Computed values

r²SCAN predicts that an O atom (bonded to 4 Zn; 3.59 Å from the defect) at an O vacancy holding one H (charge +1; as H on metal; the missing O was bonded to 1 Ga and 3 Zn; nearest metals Zn at 1.7 Å, Zn at 2.1 Å, Ga at 2.7 Å, Zn at 2.7 Å and Ga at 3.5 Å) in amorphous mixed oxide of indium, gallium and zinc in the atomic proportions 1:3:6 (remark: not checked against measurements; a learned potential made the glass; without the cell's charged background, about 0.2 eV higher per unit of positive charge; with the core hole its sign may differ) has an initial-state O 1s core-level shift (CLS) from the mean O binding energy in the defect-free film of 0.18 eV and an initial-state O 1s core-level binding energy shift relative to the same atom in the defect-free structure of -0.04 eV.

r²SCAN predicts that an O atom (bonded to 4 In; 3.43 Å from the defect) at interstitial H (charge +1; as a hydroxyl; nearest metals Zn at 2.4 Å, Ga at 2.4 Å, In at 2.6 Å, In at 2.6 Å and In at 2.7 Å) in amorphous mixed oxide of indium, gallium and zinc in the atomic proportions 1:2:1 (remark: not checked against measurements; a learned potential made the glass; without the cell's charged background, about 0.2 eV higher per unit of positive charge; with the core hole its sign may differ) has an initial-state O 1s core-level shift (CLS) from the mean O binding energy in the defect-free film of 0.23 eV and an initial-state O 1s core-level binding energy shift relative to the same atom in the defect-free structure of 0.22 eV.

r²SCAN gives an O atom (bonded to 4 Zn; 3.80 Å from the defect) at an O vacancy holding one H (charge -1; as H on metal; the missing O was bonded to 2 In and 1 Zn; nearest metals In at 1.7 Å, Zn at 1.8 Å, In at 2.6 Å, Zn at 2.8 Å and In at 3.0 Å) in amorphous indium zinc oxide with an atomic In:Zn ratio of 1:5 (remark: not checked against measurements; a learned potential made the glass; it may ionize in a larger cell; metals trap two of the electrons, and in HSE06 such forms are almost never as stable as charge +1; without the cell's charged background, about 0.2 eV higher per unit of positive charge; with the core hole its sign may differ) an initial-state O 1s core-level shift (CLS) from the mean O binding energy in the defect-free film of 0.01 eV and an initial-state O 1s core-level binding energy shift relative to the same atom in the defect-free structure of 0.05 eV.

r²SCAN gives an O atom (bonded to 1 In and 2 Ga; 2.71 Å from the defect) at interstitial H (charge -1; as H on metal; nearest metals Ga at 1.5 Å, In at 2.5 Å, Ga at 2.6 Å, Ga at 3.1 Å and In at 3.4 Å) in amorphous indium gallium oxide with an atomic In:Ga ratio of 2:1 (remark: not checked against measurements; a learned potential made the glass; usually not the lowest form at this charge; includes a lasting rearrangement of the glass; without the cell's charged background, about 0.2 eV higher per unit of positive charge; with the core hole its sign may differ) an initial-state O 1s core-level shift (CLS) from the mean O binding energy in the defect-free film of 0.12 eV and an initial-state O 1s core-level binding energy shift relative to the same atom in the defect-free structure of 0.28 eV.

r²SCAN gives an O atom (bonded to 2 In and 2 Zn; 3.69 Å from the defect) at interstitial H (charge +1; as a hydroxyl; nearest metals Zn at 2.4 Å, Zn at 2.5 Å, In at 2.6 Å, In at 2.7 Å and In at 2.7 Å) in amorphous indium zinc oxide with an atomic In:Zn ratio of 1:3 (remark: not checked against measurements; a learned potential made the glass; without the cell's charged background, about 0.2 eV higher per unit of positive charge; with the core hole its sign may differ) an initial-state O 1s core-level shift (CLS) from the mean O binding energy in the defect-free film of -0.01 eV and an initial-state O 1s core-level binding energy shift relative to the same atom in the defect-free structure of 0.24 eV.

r²SCAN gives an O atom (bonded to 3 Ga; 3.43 Å from the defect) at an O vacancy (charge +2; the missing O was bonded to 3 Ga; nearest metals Ga at 2.4 Å, Ga at 2.8 Å, Ga at 2.9 Å, Ga at 3.2 Å and Ga at 3.3 Å) in amorphous In-Ga-Zn oxide (In:Ga:Zn = 1:4:1) (remark: not checked against measurements; a learned potential made the glass; includes a lasting rearrangement of the glass; without the cell's charged background, about 0.2 eV higher per unit of positive charge; with the core hole its sign may differ) an initial-state O 1s core-level shift (CLS) from the mean O binding energy in the defect-free film of -0.09 eV and an initial-state O 1s core-level binding energy shift relative to the same atom in the defect-free structure of 0.02 eV.

r²SCAN predicts that an O atom (bonded to 2 In and 1 Ga; 3.02 Å from the defect) at an O vacancy holding one H (charge +1; as H on metal; the missing O was bonded to 3 Ga; nearest metals Ga at 1.9 Å, Ga at 1.9 Å, Ga at 2.6 Å, In at 3.2 Å and Ga at 3.3 Å) in amorphous indium gallium oxide with an atomic In:Ga ratio of 1:2 (remark: not checked against measurements; a learned potential made the glass; without the cell's charged background, about 0.2 eV higher per unit of positive charge; with the core hole its sign may differ) has an initial-state O 1s core-level shift (CLS) from the mean O binding energy in the defect-free film of -0.37 eV and an initial-state O 1s core-level binding energy shift relative to the same atom in the defect-free structure of 0.22 eV.

r²SCAN gives an O atom (bonded to 2 In and 2 Zn; 3.52 Å from the defect) at two interstitial H from a split H2 (charge 0; as one H on metal and a hydroxyl; the metals nearest to either H are Zn at 1.6 Å, Zn at 2.5 Å, In at 2.6 Å, In at 2.6 Å and In at 2.8 Å) in amorphous mixed oxide of indium, gallium and zinc in the atomic proportions 1:1:2 (remark: not checked against measurements; a learned potential made the glass; with the core hole its sign may differ) an initial-state O 1s core-level shift (CLS) from the mean O binding energy in the defect-free film of -0.58 eV and an initial-state O 1s core-level binding energy shift relative to the same atom in the defect-free structure of 0.08 eV.